Relaxed structures from a DFT study of the reaction O-H* + Ta(NMe2)5 → O-Ta(NMe2)4* + HNMe2 (first ligand exchange) on hydroxylated wurtzite ZnO(10-10), with 3.0 terminal OH, 3.0 bridging OH and 3.0 H2O per nm²

They can include metastable forms and reference structures, such as a clean host or a free molecule. Learned potentials proposed many of the starting structures, and made any amorphous part.

A slab (C10H62N5O80TaZn64), relaxed in r2SCAN+rVV10 with the first 88 atoms held:
222
Lattice="12.9027 0 0 0 10.3924 0 0 0 35" pbc="T T F"
H 1.854 4.167 6.003
H 8.318 4.17 6.008
H 1.847 9.373 6
H 8.319 9.37 6.008
H 6.069 4.037 6.57
H 12.515 4.037 6.569
H 6.075 9.238 6.571
H 12.517 9.236 6.568
O 1.286 4.003 6.761
O 5.088 4.026 6.765
O 7.744 4.007 6.762
O 11.533 4.026 6.764
O 1.282 9.206 6.76
O 5.092 9.226 6.764
O 7.747 9.205 6.763
O 11.533 9.224 6.76
H 4.942 3.122 7.176
H 11.389 3.121 7.174
H 4.946 8.321 7.171
H 11.388 8.32 7.169
H 1.544 2.453 7.562
H 7.999 2.456 7.565
H 1.546 7.647 7.561
H 8.002 7.651 7.565
O 4.84 1.925 8.349
O 11.291 1.925 8.347
Zn 1.596 5.087 8.326
Zn 8.048 5.091 8.327
O 4.841 7.121 8.347
O 11.292 7.121 8.347
Zn 1.595 10.286 8.326
Zn 8.048 10.287 8.33
Zn 4.858 0.016 8.387
Zn 11.307 0.016 8.384
O 1.598 1.899 8.387
O 8.049 1.902 8.39
Zn 4.857 5.212 8.388
Zn 11.308 5.212 8.388
O 1.599 7.095 8.386
O 8.051 7.097 8.39
Zn 3.285 2.573 9.286
Zn 6.37 2.577 9.334
Zn 9.738 2.574 9.288
Zn 12.822 2.575 9.333
O 3.223 4.545 9.29
O 9.675 4.546 9.292
Zn 3.287 7.769 9.285
Zn 6.372 7.772 9.333
Zn 9.739 7.77 9.288
Zn 12.823 7.772 9.332
O 3.223 9.742 9.289
O 9.676 9.742 9.292
O 0.008 4.541 9.365
O 6.46 4.542 9.366
O 0.007 9.737 9.365
O 6.46 9.737 9.367
O 3.217 1.942 11.145
O 9.669 1.943 11.146
O 3.217 7.139 11.144
O 9.669 7.139 11.147
O 0 1.941 11.18
O 6.451 1.942 11.181
Zn 0.002 5.164 11.217
Zn 3.221 5.161 11.169
Zn 6.453 5.164 11.218
Zn 9.673 5.161 11.171
O 0 7.138 11.18
O 6.451 7.138 11.181
Zn 0.001 10.359 11.217
Zn 3.221 10.357 11.169
Zn 6.452 10.36 11.218
Zn 9.673 10.357 11.171
Zn 1.617 2.58 12.08
Zn 4.825 2.575 12.082
Zn 8.068 2.58 12.08
Zn 11.278 2.576 12.082
O 1.624 4.546 12.136
O 4.824 4.545 12.131
O 8.075 4.546 12.136
O 11.277 4.545 12.131
Zn 1.617 7.776 12.079
Zn 4.826 7.771 12.081
Zn 8.068 7.777 12.08
Zn 11.279 7.772 12.082
O 1.623 9.742 12.136
O 4.824 9.74 12.131
O 8.075 9.743 12.136
O 11.276 9.74 12.132
O 1.6 1.963 13.947
O 1.603 7.155 13.933
O 4.849 1.954 13.954
O 8.056 1.961 13.954
O 11.278 1.962 13.959
Zn 1.601 5.189 13.983
Zn 4.847 5.19 13.976
Zn 8.072 5.196 13.99
Zn 11.278 5.179 13.991
O 4.863 7.162 13.962
O 8.066 7.165 13.971
O 11.259 7.153 13.96
Zn 1.607 10.391 13.984
Zn 4.851 10.375 13.985
Zn 8.069 10.381 13.993
Zn 11.271 10.38 13.987
Zn 3.215 7.787 14.846
Zn 3.22 2.577 14.866
Zn 6.453 2.575 14.91
Zn 9.665 2.601 14.891
Zn 12.898 2.577 14.906
O -0.001 4.549 14.903
O 3.225 4.547 14.872
O 6.458 4.555 14.92
Zn 6.469 7.776 14.936
Zn 12.89 7.787 14.866
O 9.667 9.732 14.923
O 3.224 9.757 14.894
O 6.461 9.754 14.939
O 12.899 9.762 14.902
O 9.663 4.577 14.951
Zn 9.669 7.756 14.961
Zn 3.291 0 16.739
O 9.645 1.933 16.727
O 3.213 1.963 16.718
Zn 3.271 5.184 16.706
O 3.209 7.149 16.683
O 0.008 7.172 16.705
O 0.012 1.936 16.771
O 6.443 1.963 16.793
Zn 6.374 5.198 16.759
Zn 9.782 5.223 16.815
Zn 12.831 5.214 16.759
O 6.471 7.165 16.829
Zn 6.392 10.379 16.796
Zn 9.743 10.355 16.769
Zn 12.837 10.358 16.768
O 9.656 7.183 16.856
Zn 4.791 7.843 17.644
Zn 1.615 2.513 17.749
Zn 8.07 2.5 17.748
Zn 4.81 2.627 17.693
Zn 11.279 2.604 17.652
O 1.617 4.512 17.664
O 4.819 4.54 17.699
O 8.054 4.528 17.711
O 11.313 4.493 17.683
Zn 1.601 7.677 17.718
O 1.625 9.695 17.676
O 4.826 9.746 17.728
O 8.06 9.702 17.747
O 11.291 9.754 17.743
Zn 11.349 7.833 17.825
Zn 8.079 7.685 17.884
H 1.667 5.099 18.475
H 1.668 10.235 18.505
H 8.01 4.993 18.57
H 8.103 10.28 18.552
H 4.626 5.675 18.74
H 4.728 0.546 18.91
H 11.189 0.544 18.892
H 11.618 5.858 18.971
O 4.512 6.579 19.207
O 1.943 1.439 19.32
O 4.584 1.448 19.328
O 11.06 1.454 19.314
O 1.869 6.597 19.291
O 8.349 1.479 19.359
O 11.626 6.752 19.361
H 3.596 1.463 19.511
H 10.092 1.487 19.532
H 3.544 6.614 19.456
H 6.762 6.688 19.587
O 7.732 6.72 19.611
H 1.081 6.679 19.844
H 1.364 1.597 20.07
H 7.717 1.64 20.066
H 10.166 8.235 20.144
H 6.582 3.752 20.208
H 9.125 4.245 20.179
H 10.899 4.274 20.24
H 9.482 9.867 20.269
H 4.91 8.713 20.375
H 10.349 6.387 20.476
H 6.62 9.174 20.467
H 5.577 5.172 20.568
C 9.985 4.457 20.813
C 9.858 9.01 20.842
C 6.133 4.354 21.018
C 5.761 8.844 21.055
N 9.952 5.857 21.285
H 10.763 9.358 21.366
H 5.416 3.695 21.527
H 9.964 3.775 21.66
H 4.017 7.074 21.768
N 6.056 7.612 21.766
N 8.842 8.543 21.759
H 5.492 9.651 21.751
N 7.138 4.847 21.942
H 11.954 5.632 21.931
Ta 7.869 6.762 21.889
H 8.037 0.085 21.998
H 8.002 2.921 22.096
C 11.004 6.023 22.307
C 4.868 7.146 22.458
H 11.131 7.08 22.529
C 8.425 9.65 22.607
C 7.629 3.734 22.732
H 5.033 6.164 22.897
H 10.726 5.494 23.219
H 9.27 10.049 23.186
H 6.821 3.306 23.345
H 4.583 7.84 23.262
H 7.644 9.342 23.303
H 8.435 4.046 23.396
N 8.148 6.669 23.881
H 9.824 7.938 24.01
H 6.476 5.452 24.296
C 9.158 7.374 24.654
C 7.246 6.012 24.816
H 9.759 6.67 25.245
H 8.69 8.069 25.366
H 7.791 5.323 25.476
H 6.757 6.756 25.461

A slab (C10H62N5O80TaZn64), relaxed in r2SCAN+rVV10 with the first 88 atoms held:
222
Lattice="12.9027 0 0 0 10.3924 0 0 0 35" pbc="T T F"
H 1.854 4.167 6.003
H 8.318 4.17 6.008
H 1.847 9.373 6
H 8.319 9.37 6.008
H 6.069 4.037 6.57
H 12.515 4.037 6.569
H 6.075 9.238 6.571
H 12.517 9.236 6.568
O 1.286 4.003 6.761
O 5.088 4.026 6.765
O 7.744 4.007 6.762
O 11.533 4.026 6.764
O 1.282 9.206 6.76
O 5.092 9.226 6.764
O 7.747 9.205 6.763
O 11.533 9.224 6.76
H 4.942 3.122 7.176
H 11.389 3.121 7.174
H 4.946 8.321 7.171
H 11.388 8.32 7.169
H 1.544 2.453 7.562
H 7.999 2.456 7.565
H 1.546 7.647 7.561
H 8.002 7.651 7.565
O 4.84 1.925 8.349
O 11.291 1.925 8.347
Zn 1.596 5.087 8.326
Zn 8.048 5.091 8.327
O 4.841 7.121 8.347
O 11.292 7.121 8.347
Zn 1.595 10.286 8.326
Zn 8.048 10.287 8.33
Zn 4.858 0.016 8.387
Zn 11.307 0.016 8.384
O 1.598 1.899 8.387
O 8.049 1.902 8.39
Zn 4.857 5.212 8.388
Zn 11.308 5.212 8.388
O 1.599 7.095 8.386
O 8.051 7.097 8.39
Zn 3.285 2.573 9.286
Zn 6.37 2.577 9.334
Zn 9.738 2.574 9.288
Zn 12.822 2.575 9.333
O 3.223 4.545 9.29
O 9.675 4.546 9.292
Zn 3.287 7.769 9.285
Zn 6.372 7.772 9.333
Zn 9.739 7.77 9.288
Zn 12.823 7.772 9.332
O 3.223 9.742 9.289
O 9.676 9.742 9.292
O 0.008 4.541 9.365
O 6.46 4.542 9.366
O 0.007 9.737 9.365
O 6.46 9.737 9.367
O 3.217 1.942 11.145
O 9.669 1.943 11.146
O 3.217 7.139 11.144
O 9.669 7.139 11.147
O 0 1.941 11.18
O 6.451 1.942 11.181
Zn 0.002 5.164 11.217
Zn 3.221 5.161 11.169
Zn 6.453 5.164 11.218
Zn 9.673 5.161 11.171
O 0 7.138 11.18
O 6.451 7.138 11.181
Zn 0.001 10.359 11.217
Zn 3.221 10.357 11.169
Zn 6.452 10.36 11.218
Zn 9.673 10.357 11.171
Zn 1.617 2.58 12.08
Zn 4.825 2.575 12.082
Zn 8.068 2.58 12.08
Zn 11.278 2.576 12.082
O 1.624 4.546 12.136
O 4.824 4.545 12.131
O 8.075 4.546 12.136
O 11.277 4.545 12.131
Zn 1.617 7.776 12.079
Zn 4.826 7.771 12.081
Zn 8.068 7.777 12.08
Zn 11.279 7.772 12.082
O 1.623 9.742 12.136
O 4.824 9.74 12.131
O 8.075 9.743 12.136
O 11.276 9.74 12.132
O 4.836 7.152 13.942
O 1.589 1.965 13.955
O 4.841 1.961 13.954
O 8.059 1.964 13.954
O 11.296 1.961 13.96
Zn 1.599 5.193 13.987
Zn 4.841 5.182 13.979
Zn 8.068 5.193 13.984
Zn 11.293 5.195 13.975
O 1.571 7.162 13.96
O 8.079 7.162 13.961
O 11.295 7.163 13.965
Zn 1.601 10.386 13.991
Zn 4.837 10.384 13.98
Zn 8.067 10.386 13.989
Zn 11.296 10.38 13.985
Zn 3.215 2.582 14.875
Zn 6.45 2.578 14.909
Zn 9.672 2.575 14.883
Zn 12.9 2.568 14.931
O 3.217 4.553 14.881
O 6.46 4.553 14.903
O 9.688 4.554 14.915
O 12.886 4.553 14.94
Zn 3.211 7.783 14.856
Zn 6.448 7.78 14.881
Zn 9.688 7.786 14.917
O 3.218 9.754 14.893
O 6.454 9.755 14.908
O 9.679 9.758 14.914
Zn 12.884 7.792 14.951
O 12.901 9.769 14.951
O 3.208 1.952 16.718
O 9.679 1.96 16.738
Zn 3.316 5.191 16.726
Zn 9.661 5.238 16.721
O 3.216 7.155 16.693
O 6.434 7.157 16.738
Zn 3.306 10.383 16.743
O 6.447 1.952 16.78
O 12.888 1.969 16.822
Zn 0.012 5.242 16.755
Zn 6.384 5.186 16.762
O 9.7 7.176 16.783
O 12.864 7.185 16.837
Zn 6.372 10.377 16.768
Zn 9.77 10.366 16.765
Zn 12.83 10.363 16.824
O 1.625 4.51 17.638
Zn 4.817 2.623 17.692
Zn 11.266 2.55 17.733
O 4.842 4.529 17.707
O 8.07 4.478 17.651
O 11.279 4.548 17.747
Zn 8.045 7.731 17.727
Zn 4.819 7.813 17.684
O 1.634 9.705 17.691
O 4.835 9.724 17.724
O 8.066 9.717 17.669
Zn 1.638 2.53 17.776
Zn 8.06 2.495 17.763
Zn 1.642 7.701 17.761
O 11.282 9.723 17.781
Zn 11.276 7.79 17.922
H 1.738 5.164 18.434
H 8.045 5.111 18.457
H 1.689 10.253 18.518
H 8.108 10.254 18.505
H 11.238 5.1 18.577
H 4.744 0.532 18.907
H 11.15 0.517 18.947
H 4.767 5.728 18.897
O 1.972 6.474 19.195
O 8.124 6.476 19.165
O 1.95 1.429 19.321
O 4.6 1.438 19.312
O 8.373 1.401 19.319
O 4.593 6.627 19.303
O 10.991 1.423 19.362
H 9.994 1.43 19.528
H 3.617 1.451 19.507
H 3.598 6.599 19.461
O 11.017 6.626 19.513
H 10.036 6.602 19.551
H 1.3 6.422 19.934
H 7.53 6.633 19.906
H 0.489 8.195 19.917
H 12.825 9.873 20.022
H 1.41 1.604 20.097
H 7.818 1.566 20.087
H 12.446 4.23 20.225
H 1.322 4.273 20.307
H 8.302 8.732 20.327
H 10.032 9.144 20.324
H 9.786 3.593 20.559
C 0.293 9.016 20.606
H 8.933 5.146 20.659
C 0.395 4.476 20.865
C 9.196 8.856 20.964
H 1.259 9.323 21.042
C 9.419 4.373 21.248
N 0.339 5.863 21.305
N 12.239 8.613 21.602
H 8.974 9.704 21.632
H 0.388 3.772 21.709
H 2.412 5.757 21.73
N 9.489 7.65 21.704
H 11.456 0.175 21.768
Ta 11.361 6.772 21.828
H 7.42 7.19 21.813
H 8.658 3.888 21.882
N 10.499 4.917 22.04
C 1.475 6.106 22.188
H 11.289 2.98 22.359
H 1.583 7.173 22.386
C 11.863 9.767 22.4
C 8.32 7.253 22.453
C 10.996 3.876 22.923
H 8.463 6.281 22.921
H 12.733 10.187 22.926
H 11.112 9.496 23.142
H 1.372 5.589 23.155
H 8.074 7.981 23.242
H 11.856 4.223 23.494
H 10.215 3.559 23.631
N 11.618 6.87 23.822
H 0.44 8.08 23.843
H 9.901 5.761 24.338
C 12.656 7.598 24.532
C 10.681 6.352 24.807
H 0.328 6.925 25.182
H 12.217 8.371 25.179
H 10.207 7.176 25.359
H 11.196 5.723 25.546

A slab (C10H62N5O80TaZn64), relaxed in r2SCAN+rVV10 with the first 88 atoms held:
222
Lattice="12.9027 0 0 0 10.3924 0 0 0 35" pbc="T T F"
H 1.854 4.167 6.003
H 8.318 4.17 6.008
H 1.847 9.373 6
H 8.319 9.37 6.008
H 6.069 4.037 6.57
H 12.515 4.037 6.569
H 6.075 9.238 6.571
H 12.517 9.236 6.568
O 1.286 4.003 6.761
O 5.088 4.026 6.765
O 7.744 4.007 6.762
O 11.533 4.026 6.764
O 1.282 9.206 6.76
O 5.092 9.226 6.764
O 7.747 9.205 6.763
O 11.533 9.224 6.76
H 4.942 3.122 7.176
H 11.389 3.121 7.174
H 4.946 8.321 7.171
H 11.388 8.32 7.169
H 1.544 2.453 7.562
H 7.999 2.456 7.565
H 1.546 7.647 7.561
H 8.002 7.651 7.565
O 4.84 1.925 8.349
O 11.291 1.925 8.347
Zn 1.596 5.087 8.326
Zn 8.048 5.091 8.327
O 4.841 7.121 8.347
O 11.292 7.121 8.347
Zn 1.595 10.286 8.326
Zn 8.048 10.287 8.33
Zn 4.858 0.016 8.387
Zn 11.307 0.016 8.384
O 1.598 1.899 8.387
O 8.049 1.902 8.39
Zn 4.857 5.212 8.388
Zn 11.308 5.212 8.388
O 1.599 7.095 8.386
O 8.051 7.097 8.39
Zn 3.285 2.573 9.286
Zn 6.37 2.577 9.334
Zn 9.738 2.574 9.288
Zn 12.822 2.575 9.333
O 3.223 4.545 9.29
O 9.675 4.546 9.292
Zn 3.287 7.769 9.285
Zn 6.372 7.772 9.333
Zn 9.739 7.77 9.288
Zn 12.823 7.772 9.332
O 3.223 9.742 9.289
O 9.676 9.742 9.292
O 0.008 4.541 9.365
O 6.46 4.542 9.366
O 0.007 9.737 9.365
O 6.46 9.737 9.367
O 3.217 1.942 11.145
O 9.669 1.943 11.146
O 3.217 7.139 11.144
O 9.669 7.139 11.147
O 0 1.941 11.18
O 6.451 1.942 11.181
Zn 0.002 5.164 11.217
Zn 3.221 5.161 11.169
Zn 6.453 5.164 11.218
Zn 9.673 5.161 11.171
O 0 7.138 11.18
O 6.451 7.138 11.181
Zn 0.001 10.359 11.217
Zn 3.221 10.357 11.169
Zn 6.452 10.36 11.218
Zn 9.673 10.357 11.171
Zn 1.617 2.58 12.08
Zn 4.825 2.575 12.082
Zn 8.068 2.58 12.08
Zn 11.278 2.576 12.082
O 1.624 4.546 12.136
O 4.824 4.545 12.131
O 8.075 4.546 12.136
O 11.277 4.545 12.131
Zn 1.617 7.776 12.079
Zn 4.826 7.771 12.081
Zn 8.068 7.777 12.08
Zn 11.279 7.772 12.082
O 1.623 9.742 12.136
O 4.824 9.74 12.131
O 8.075 9.743 12.136
O 11.276 9.74 12.132
O 8.047 1.966 13.949
O 8.057 7.158 13.946
Zn 1.609 0.001 13.986
O 1.591 1.969 13.965
O 4.819 1.961 13.959
O 11.31 1.968 13.972
Zn 1.605 5.186 13.992
Zn 4.832 5.183 13.984
Zn 8.063 5.191 13.987
Zn 11.302 5.178 13.986
O 1.593 7.158 13.951
O 4.843 7.156 13.951
O 11.298 7.151 13.955
Zn 4.84 10.381 13.981
Zn 8.056 10.391 13.984
Zn 11.294 10.387 13.979
Zn 3.208 2.577 14.916
Zn 6.433 2.582 14.903
Zn 9.667 2.588 14.866
O 3.215 4.548 14.901
O 0.004 4.551 14.948
O 6.453 4.557 14.907
O 9.678 4.559 14.903
Zn 3.218 7.789 14.86
Zn 6.455 7.781 14.899
Zn 9.672 7.777 14.871
Zn 12.898 7.78 14.911
O 9.674 9.75 14.885
O 0.003 9.761 14.932
O 3.218 9.762 14.903
O 6.455 9.756 14.915
Zn 0.009 2.574 14.962
Zn 3.345 0.052 16.736
O 9.651 1.964 16.713
Zn 9.75 5.19 16.748
O 3.216 7.119 16.688
O 9.666 7.154 16.72
Zn 9.726 10.391 16.723
Zn 6.375 0.012 16.777
Zn 12.817 0.007 16.779
O 3.169 1.997 16.783
O 6.422 1.977 16.768
Zn 3.299 5.152 16.753
Zn 6.386 5.17 16.767
Zn 12.833 5.177 16.805
O 6.469 7.14 16.761
O 12.888 7.154 16.789
O 0.013 1.975 16.877
Zn 4.827 7.816 17.627
O 1.643 9.71 17.631
Zn 8.043 2.503 17.731
Zn 11.236 2.638 17.723
O 1.611 4.526 17.74
O 4.845 4.546 17.729
O 8.075 4.511 17.686
Zn 1.635 7.683 17.693
Zn 8.068 7.703 17.747
Zn 11.261 7.828 17.697
O 4.835 9.705 17.679
O 8.063 9.708 17.676
O 11.266 9.737 17.703
Zn 4.827 2.628 17.821
O 11.277 4.546 17.756
Zn 1.616 2.504 17.888
H 1.673 5.101 18.545
H 8.117 5.062 18.511
H 1.695 10.098 18.518
H 8.093 10.272 18.497
H 11.062 0.512 18.846
H 11.171 5.746 18.911
H 4.768 5.76 18.873
H 4.762 0.604 18.964
O 8.279 1.416 19.31
O 10.903 1.406 19.277
O 8.381 6.633 19.323
O 11.029 6.649 19.329
O 1.99 6.714 19.314
O 4.636 6.672 19.278
O 4.606 1.49 19.356
H 9.92 1.428 19.473
H 3.028 1.602 19.543
H 3.654 6.702 19.472
H 10.045 6.663 19.519
H 0.367 10.301 19.619
O 2.022 1.727 19.678
H 3.086 3.974 19.905
H 7.618 1.556 19.993
H 7.79 6.789 20.065
H 1.409 6.877 20.062
H 2.714 9.481 20.203
H 11.857 9.672 20.437
H 4.73 3.811 20.542
C 0.024 9.876 20.558
H 11.316 3.783 20.727
H 0.51 8.899 20.714
C 3.697 4.087 20.801
H 4.009 0.876 20.946
H 0.087 5.392 20.881
H 4.216 8.879 20.913
H 3.707 5.152 21.067
C 3.278 9.403 21.13
H 11.478 2.214 21.521
N 0.262 0.408 21.644
C 11.739 3.261 21.597
N 0.283 3.442 21.646
N 3.516 0.348 21.685
C 0.545 4.869 21.734
Ta 1.624 1.965 21.754
H 1.61 5.077 21.761
H 2.696 8.803 21.834
N 3.191 3.289 21.899
H 11.209 0.088 22.357
H 5.463 10.295 22.396
H 11.274 3.7 22.491
H 0.077 5.291 22.637
C 12.247 0.061 22.719
C 4.494 0.244 22.779
H 5.052 3.475 22.892
C 3.975 3.622 23.072
H 12.421 9.431 23.09
H 4.623 1.21 23.259
H 3.851 4.685 23.338
H 4.154 9.916 23.521
H 12.331 0.755 23.551
N 1.596 1.761 23.755
H 1.972 10.093 23.842
H 3.681 3.02 23.928
H 1.118 3.778 24.127
C 1.851 0.554 24.509
C 1.202 2.83 24.655
H 2.75 0.645 25.135
H 0.233 2.607 25.127
H 1.013 0.334 25.185
H 1.931 2.956 25.468

A slab (C10H62N5O80TaZn64), relaxed in r2SCAN+rVV10 with the first 88 atoms held:
222
Lattice="12.9027 0 0 0 10.3924 0 0 0 35" pbc="T T F"
H 1.854 4.167 6.003
H 8.318 4.17 6.008
H 1.847 9.373 6
H 8.319 9.37 6.009
H 6.069 4.037 6.57
H 12.515 4.037 6.569
H 6.075 9.238 6.571
H 12.516 9.236 6.568
O 1.286 4.004 6.761
O 5.088 4.026 6.765
O 7.744 4.007 6.762
O 11.533 4.026 6.764
O 1.282 9.206 6.76
O 5.092 9.226 6.764
O 7.748 9.205 6.763
O 11.533 9.224 6.76
H 4.942 3.122 7.176
H 11.389 3.121 7.174
H 4.946 8.321 7.171
H 11.388 8.32 7.169
H 1.544 2.453 7.562
H 7.999 2.456 7.565
H 1.546 7.647 7.561
H 8.002 7.651 7.565
O 4.84 1.925 8.349
O 11.291 1.925 8.347
Zn 1.596 5.087 8.326
Zn 8.048 5.091 8.327
O 4.842 7.121 8.347
O 11.292 7.121 8.347
Zn 1.596 10.286 8.326
Zn 8.048 10.287 8.33
Zn 4.858 0.016 8.388
Zn 11.308 0.016 8.384
O 1.598 1.9 8.387
O 8.049 1.902 8.39
Zn 4.858 5.212 8.388
Zn 11.308 5.212 8.388
O 1.599 7.095 8.386
O 8.051 7.097 8.39
Zn 3.285 2.573 9.286
Zn 6.37 2.577 9.334
Zn 9.738 2.574 9.288
Zn 12.822 2.575 9.333
O 3.223 4.545 9.29
O 9.675 4.546 9.292
Zn 3.287 7.769 9.285
Zn 6.372 7.772 9.333
Zn 9.739 7.77 9.288
Zn 12.823 7.772 9.332
O 3.223 9.742 9.289
O 9.676 9.742 9.292
O 0.008 4.541 9.365
O 6.46 4.542 9.366
O 0.007 9.737 9.365
O 6.46 9.737 9.367
O 3.217 1.942 11.145
O 9.669 1.943 11.146
O 3.217 7.139 11.144
O 9.669 7.139 11.147
O 0 1.941 11.18
O 6.451 1.942 11.182
Zn 0.002 5.164 11.217
Zn 3.221 5.161 11.169
Zn 6.453 5.164 11.218
Zn 9.673 5.161 11.171
O 0 7.138 11.18
O 6.451 7.138 11.181
Zn 0.001 10.359 11.217
Zn 3.221 10.357 11.169
Zn 6.452 10.36 11.218
Zn 9.673 10.357 11.171
Zn 1.617 2.58 12.08
Zn 4.825 2.576 12.082
Zn 8.068 2.58 12.08
Zn 11.278 2.576 12.082
O 1.624 4.546 12.136
O 4.824 4.545 12.131
O 8.075 4.546 12.136
O 11.277 4.545 12.132
Zn 1.617 7.776 12.079
Zn 4.826 7.771 12.081
Zn 8.068 7.777 12.08
Zn 11.279 7.772 12.082
O 1.624 9.742 12.136
O 4.824 9.74 12.131
O 8.075 9.743 12.136
O 11.276 9.74 12.132
O 1.603 1.963 13.949
O 1.597 7.161 13.944
O 4.848 1.96 13.957
O 8.051 1.962 13.954
O 11.286 1.959 13.956
Zn 1.611 5.194 13.979
Zn 4.848 5.187 13.982
Zn 8.058 5.194 13.987
Zn 11.281 5.185 13.984
O 4.853 7.159 13.958
O 8.057 7.163 13.962
O 11.272 7.159 13.965
Zn 1.61 10.389 13.986
Zn 4.847 10.38 13.984
Zn 8.065 10.384 13.992
Zn 11.28 10.378 13.986
Zn 3.221 2.581 14.874
Zn 6.451 2.579 14.92
Zn 9.666 2.59 14.881
Zn 12.901 2.575 14.903
O 0.003 4.551 14.896
O 3.223 4.553 14.884
O 6.457 4.558 14.932
O 9.664 4.566 14.919
Zn 3.218 7.788 14.858
Zn 6.458 7.779 14.929
Zn 9.661 7.772 14.925
Zn 12.894 7.785 14.894
O 9.671 9.744 14.919
O 0 9.759 14.916
O 3.224 9.758 14.899
O 6.457 9.757 14.932
Zn 3.298 0.005 16.744
O 3.215 1.968 16.725
O 9.658 1.953 16.724
Zn 3.286 5.193 16.722
Zn 12.857 5.196 16.74
O 3.202 7.157 16.699
O 0.008 1.956 16.776
O 6.448 1.971 16.801
Zn 6.38 5.194 16.786
Zn 9.742 5.204 16.768
O 6.461 7.162 16.808
O 9.646 7.167 16.803
O 12.897 7.165 16.759
Zn 6.391 10.387 16.793
Zn 9.746 10.378 16.767
Zn 12.84 10.378 16.776
Zn 4.816 2.633 17.716
Zn 11.278 2.614 17.676
O 1.616 4.517 17.677
O 4.817 4.544 17.709
O 8.073 4.529 17.717
O 11.303 4.516 17.663
Zn 1.612 7.701 17.739
Zn 4.805 7.845 17.661
Zn 11.288 7.835 17.732
O 1.622 9.708 17.685
O 4.83 9.747 17.726
O 8.065 9.701 17.705
O 11.295 9.742 17.738
Zn 1.621 2.511 17.757
Zn 8.075 2.509 17.763
Zn 8.07 7.686 17.853
H 1.665 5.085 18.495
H 1.666 10.26 18.511
H 8.119 10.259 18.525
H 8.052 5.004 18.578
H 11.374 5.626 18.747
H 4.657 5.723 18.807
H 4.723 0.54 18.921
H 11.211 0.556 18.924
O 11.402 6.525 19.22
O 4.542 6.628 19.244
O 1.918 1.425 19.321
O 4.572 1.443 19.33
O 8.415 1.435 19.322
O 11.075 1.466 19.322
O 1.922 6.618 19.304
H 3.589 1.453 19.52
H 10.094 1.487 19.522
H 3.564 6.66 19.471
O 7.904 6.712 19.547
H 6.957 6.792 19.744
H 9.721 8.279 19.694
H 6.802 3.421 19.92
H 6.099 5.04 20.047
H 10.805 6.415 20.026
H 1.297 6.746 20.024
H 1.343 1.588 20.073
H 7.841 1.601 20.077
H 9.394 9.913 20.286
H 9.822 3.922 20.582
C 6.472 4.205 20.629
H 11.553 4.325 20.595
C 9.801 8.932 20.562
H 10.876 9.081 20.768
H 5.152 8.587 20.879
H 6.832 9.143 21.059
H 5.613 3.77 21.165
C 10.622 4.362 21.18
N 7.513 4.609 21.536
N 10.284 5.73 21.557
H 12.314 6.36 21.552
C 6.014 8.627 21.563
N 9.107 8.368 21.688
H 8.193 2.619 21.826
H 4.485 6.461 21.772
Ta 8.31 6.496 21.871
N 6.421 7.293 21.966
H 10.784 3.718 22.058
C 11.44 6.332 22.219
C 7.837 3.492 22.398
H 5.702 9.236 22.427
H 8.554 10.27 22.434
C 5.278 6.587 22.52
H 11.206 7.349 22.537
C 9.059 9.348 22.757
H 5.575 5.604 22.884
H 6.953 3.162 22.968
H 8.619 3.74 23.11
H 11.746 5.759 23.104
H 10.074 9.638 23.075
H 4.841 7.146 23.362
H 8.532 8.962 23.626
H 10.052 4.995 23.945
N 8.435 6.35 23.868
H 6.838 7.642 24.329
C 9.412 5.57 24.608
C 7.541 6.979 24.826
H 10.05 6.218 25.226
H 8.908 4.87 25.29
H 6.973 6.225 25.389
H 8.113 7.563 25.561
